Simulation summary

According to RPBE on rescaled r2SCAN geometries, cleavage through a sheet of Co on Ru sites in the (0001) plane of Ru (space group P63/mmc) (3.95 Co per nm² or 1 per 4 primitive cells of the plane, neutral cell, cut between atomic planes 2.13 Å apart) (remark: the same calculation in r2SCAN missed its lab check; may be of another magnetic state) has a segregation energy per Co atom from the bulk to the relaxed fracture surface (negative for an embrittler) of -0.26 eV and a relative change in relaxed cleavage energy compared with the pristine crystal of -3.3 %.